DFT results

| formula | case | theory | remark | result |
|---|---|---|---|---|
| HfO2:Mg (6.25 cat%) in the monoclinic P21/c phase with compensating V_O on 3.12% of sites | coherent with the (001) plane of the polar phase at +2% biaxial strain, in its own most stable orientation, one SQS supercell (Hf30Mg2O62) | r2SCAN+rVV10 | - | mean Bader charge of Mg 1.77 e; mean Bader charge of Hf 2.72 e; mean Bader charge of O -1.37 e |
| t-ZrO2:Mg (P42/nmc) with 3.12% Mg on the cation sublattice and 1.56% charge-compensating V_O on the O sublattice | coherent with the (111) plane of the polar phase at +3% biaxial strain, in its own most stable orientation, one SQS supercell (Zr31MgO63) | r2SCAN+rVV10 | the tetragonal cell is distorted, and is tetragonal only on average | mean Bader charge of Mg 1.76 e; mean Bader charge of Zr 2.69 e; mean Bader charge of O -1.35 e |